{"compound": "SrBiO3", "space_group": "P21/c, #14", "method": "GW (G₀W₀@r2SCAN)", "computed band gap [eV]": 1.54}
{"compound": "Tl2MoF6", "space_group": "P-3m1, #164", "method": "r2SCAN+U", "computed least direct gap [eV]": 1.91}
{"compound": "perovskite TlCrO3", "method": "r2SCAN", "computed band gap [eV]": 0.18}
{"compound": "BaAg2MnV2O8", "space_group": "P-3, #147", "method": "derived from the RPA on the spins' coupling (on r2SCAN+U's orbitals)", "remark": "too small to rank the orders", "lead of the best antiparallel order over parallel spins by the RPA [meV per magnetic atom]": 0.0}